Computed values

When Pb₈SSe₃Te₄ (R-3m) is calculated with BLYP, the computed widest band gap in the vicinity of the Fermi level is 0.719 eV and the computed E_gap (HOMO-LUMO) is 0.719 eV. When NiCu₃(11-20) (R-3m) (6.2 Å film) is calculated with SOGGA (remark: doubtful: it includes the strain energy of another functional's geometry), the surface energy σ is 2.3 J/m2. We ran PBEsol on YRu4As12 (Im-3) and found that its N(E) within ~0.4 eV of EF is 0.373 states/eV per atom. When neutral interstitial hydrogen in AsP₃ (R3) (36-atom cell, As-rich) is calculated with PBEsol, the formation energy E_f is 0.8 eV. When the (100) surface of HfFeGe (I4/mmm) (5.6 Å film) is calculated with mBEEF, the N(E) within ~0.2 eV of EF is 0.512 states/eV per atom, the spin polarization around the Fermi energy is -15.36 % and the largest atomic spin magnetic moment is 2.395 Bohr magnetons. When a (10-10)-oriented slab of Zr₃RhCo₂Ga₃ (about 12 Å thick (on the ordered crystal's own axes)) is calculated with HSE06, the workfunction is 4.0 eV. When MgZrSb₂(10-10) (P-3m1) (14.1 Å film) is calculated with r2SCAN, the N(E) within ~0.2 eV of EF is 0.296 states/eV per atom. We ran r2SCAN on Ag₂CuIn₄(001) (C2/m) (16.2 Å film) and found that its workfunction is 4.1 eV. We ran HSE06 on ScSbO4 (P21/c) and found that its computed bandgap energy is 4.2 eV. When a neutral vacant zinc site in ordered Mg₀.₇₅Zn₀.₂₅Ga (P-1) (32-atom cell) is calculated with HSE06, the N(E) within ~0.4 eV of EF is 0.305 states/eV per atom. We ran r2SCAN on the (110) surface of Ta4MoVC6 (C2/m) (8.8 Å film) and found that its N(E) within ~0.2 eV of EF is 0.464 states/eV per atom. We ran r2SCAN on germanium-site boron (5-fold site) in post-titanite CaGe₂O₅ (1 in 8) (remark: doubtful: a label or description may not fit the structure that was computed) and found that its mean dopant-site bond length (CN = 5) is 1.888 angstrom. We ran r²SCAN+SOC on the (101) surface of Hf3RhCu2 (P4/mmm) (9.2 Å film) and found that its computed bandgap energy is 0.0 eV. We ran r2SCAN on LaY₁₄Zr (P4/mmm) and found that its unit cell dimension a is 7.195 angstrom and its c-axis length is 10.05 angstrom. When a neutral zirconium-on-palladium antisite in ZrPdSb (Pnma) (24-atom cell) is calculated with HSE06, the N(E) within ~0.4 eV of EF is 0.430 states/eV per atom. When gallium-site antimony in β-gallium mononitride (1 in 16) is calculated with r2SCAN, the unit cell dimension a is 4.551 angstrom, the mean dopant-site bond length (CN = 4) is 2.209 angstrom and the relative change in mean atomic volume is 3.616 %. We ran SevenNet-0 (machine-learned potential) on MoMn₂Ga(110) (P4/mmm) (8.4 Å film) and found that its surface energy σ is 1.8 J/m2. When Au₆In₃Sb₂(001) (P2₁/c) (4.9 Å film) is calculated with HSE06 (remark: doubtful: it includes the strain energy of another functional's geometry), the surface energy σ is 0.5 J/m2. We ran r2SCAN on the (100) surface of Y2Sb (I4/mmm) (8.7 Å film) and found that its nearest-neighbor distance averaged over all atoms is 3.164 angstrom, its film thickness (nucleus to nucleus) is 7.413 angstrom and its shortest interatomic distance is 3.118 angstrom. We ran r2SCAN on the (11-20) surface of SrMgAg2Zn2 (P-3m1) (4.5 Å film) and found that its surface energy σ is 0.9 J/m2. We ran BEEF-vdW on AgAuCu4Ga2Te8 (Imm2) and found that its computed bandgap energy is 0.0 eV. We ran SCAN+rVV10 on Mg₂Pd₄Sn₃(110) (C2/m) (7.8 Å film) and found that its workfunction is 4.0 eV. We ran CAM-B3LYP on ordered WS₀.₂₅Te₁.₇₅ (P3m1) (remark: doubtful) and found that its computed widest band gap in the vicinity of the Fermi level is 3.169 eV and its computed E_gap (HOMO-LUMO) is 3.169 eV. We ran LDA on a (110) film of CoPt5 (about 8 Å thick ({100} on the underlying cubic axes), with Ni for the outermost Co) and found that its workfunction is 5.6 eV. When La₂NiAgZn(010) (P2₁/m) (4.5 Å film) is calculated with r2SCAN, the nearest-neighbor distance averaged over all atoms is 2.527 angstrom, the film thickness (nucleus to nucleus) is 2.403 angstrom and the shortest interatomic distance is 2.339 angstrom. When Ag₂Al(010) (Cm) (7.3 Å film) is calculated with PBEsol (remark: doubtful), the N(E) within ~0.2 eV of EF is 0.295 states/eV per atom. We ran PBEsol on Y₄ZnAl₃ (P4/mmm) and found that its N(E) within ~0.2 eV of EF is 0.484 states/eV per atom. When a neutral vacant niobium site (6-fold site) in LiBa₅Nb₄O₁₅ (R-3m) (25-atom cell) is calculated with PBEsol, the N(E) within ~0.4 eV of EF is 0.939 states/eV per atom. We ran r2SCAN on a two-dimensional structure of diindium trisulfide (In₂S₃) and found that its computed widest band gap in the vicinity of the Fermi level is 2.295 eV and its computed E_gap (HOMO-LUMO) is 2.295 eV. We ran r2SCAN on Ti₄Ni₂P₃ (Amm2) and found that its V/N is 13 A^3/atom. We ran r²SCAN+SOC on Re substituting for Mo in Ti3MoSi4 (Pmmm) (1 in 4) and found that its N(E) within ~0.4 eV of EF is 0.577 states/eV per atom. When a neutral Te-on-Ge antisite in LaAgGeTe3 (P21/m) (24-atom cell, from the pure elements) is calculated with MS-PBEl (remark: doubtful: it includes the strain energy of another functional's geometry), the formation energy E_f is 1.2 eV.